First-principles data

Formula; Space group; Functional; Remark; ΔHf [eV atom⁻¹]
Ta2Fe3Co; P63/mmc, #194; DFT-LDA; doubtful: it includes the strain energy of another functional's geometry; -0.21
GaSbO4; C2/m, #12; r2SCAN meta-GGA; -; -1.72